DFT results

PBEsol run on CaIrNiP2 [I-4m2] finished: N(E) within ~0.2 eV of EF = 0.619 states/eV per atom, C11 = 233.2 GPa, C12 = 68.32 GPa, C13 = 102.2 GPa, C33 = 245.4 GPa, C44 = 79.65 GPa
r2SCAN-L run on MgZrRh (100) [P4/nmm], 13.0 Å thick film finished: computed Eg = 0.00 eV